Formula & Symmetry & System & Method & Remark & Result \\
\hline
Si dangling bond (backed by one Ge, one O and one Si) near the interface of HfO$_{2}$/SiO$_{2}$ on Si$_{0.5}$Ge$_{0.5}$(001) strained to Si & - & 0.4 Å into the Si0.5Ge0.5 from interface 4, the lower (001) face of Si0.5Ge0.5 against SiO2, total charge 0, reaction: Si-H + H′2 → Si-H′ + HH′ & HSE06 hybrid DFT & one path at one site in one model; this method missed its lab check & E$_{TS}$ − E$_{IS}$ 2.31 eV \\
homogeneous gas reaction AlH(CH$_{3}$)$_{2}$ + F → AlH(CH$_{2}$)(CH$_{3}$) + HF (abstraction by F) & - & - & transition-state theory with Eckart tunneling on PW6B95-D3(BJ)//ωB97X-D3(BJ) & in ωB97M-V at 300 °C it's limited by collisions, so only an upper bound; overstated, as the saddle lies below the reactants; the pair may be trapped as a complex & log10 k$_{HPL}$ at 100 °C (k in cm³/molecule/s) -9.2; log10 k$_{HPL}$ at 200 °C (k in cm³/molecule/s) -9.2; log10 k$_{HPL}$ at 300 °C (k in cm³/molecule/s) -9.1; log10 k$_{HPL}$ at 400 °C (k in cm³/molecule/s) -9.1 \\
corundum (aluminium oxide) & - & La-Zr pair (La$_{\mathrm{Al}}$–Zr$_{\mathrm{Al}}$), charge -1, spin 1, about C1 symmetry, nucleus: Zr with 6 O at 2.08 to 2.24 Å, part of the defect and with the most spin & PBEsol on HSE06 geometries & - & net spin within the atom's Voronoi cell 1.031 electrons \\
4H-carborundum & - & Mg-vacancy pair (Mg$_{\mathrm{Si}}$–Va$_{\mathrm{C}}$), 4H, q = -1, Cs symmetry & r2SCAN meta-GGA & - & average distance between the defect Mg atom and 3 neighboring C atoms 2.103 angstrom; total spin magnetic moment 1 Bohr magnetons \\
RuO2 & P42/mnm & interstitial F, another low site, F next to 1 Ru and 6 O, 1.47 Å from the nearest ideal O site & PBEsol on rescaled r²SCAN geometries & not checked against measurements; run without spin, though r2SCAN would give the crystal moments & ΔE without ZPE vs. the lowest-energy r2SCAN site (F next to 3 Ru and 4 O, host O off-lattice) 0.13 eV \\
gallium(III) phosphide (GaP) & - & Sb replacing Ga (Sb$_{\mathrm{Ga}}$), charge -1, spin 1/2, about C3v symmetry, nucleus: Ga with 4 P at 2.35 to 2.37 Å, 3.29 Å from the atom with the most spin, mean of 3 alike & HSE06 hybrid DFT & - & net spin within the atom's Voronoi cell 0.018 electrons; s-orbital spin population in the atom's PAW sphere -0.002 electrons; net p-electron spin within the atom's projector augmented-wave sphere -0.002 electrons; atomic d spin population ρ$_{d}$ (PAW sphere) 0.009 electrons \\
amorphous SiO2 with 4.1 F per nm² & - & etch step (*O)SiF3 + *Si-F → *O-*Si + SiF4(g), where the two that stay were already bonded before the step (SiF4 leaving, with a neighbour's F; once the site has reacted with 1 HF), at the Si that starts bonded to F at 1.56, F at 1.57, F at 1.57 and O at 1.61 Å, whose 1.61 Å bond breaks, 1.45 nm² cell & HSE06-D3(BJ)//r²SCAN+rVV10 with a ωB97M-V cluster correction & r2SCAN+rVV10 missed its lab check on desorption; one patch of a glass that a learned potential made; one site of one small amorphous model; the surface is metastable, as it has a lower form & ΔE$_{rxn}$ (to separated products) 3.34 eV \\
carbon on the oxygen site with added hydrogen near the interface of a-HfO$_{2}$ on a-InGaZn$_{4}$O$_{7}$ & - & 0.2 Å into the a-HfO$_{2}$ from interface 1 & TASK & one site in one model; a metastable level in HSE06; the glass itself may hold the carrier; the passivant doesn't stay bonded at the defect; includes a wider rearrangement of the stack; the same calculation in HSE06 missed its lab check & thermodynamic transition level ε(+4/+3) relative to the valence band maximum of amorphous InGaZn$_{4}$O$_{7}$ 0.99 eV; thermodynamic transition level ε(+3/+2) relative to the valence band maximum of amorphous InGaZn$_{4}$O$_{7}$ 1.99 eV; thermodynamic transition level ε(+2/+1) relative to the valence band maximum of amorphous InGaZn$_{4}$O$_{7}$ 1.50 eV \\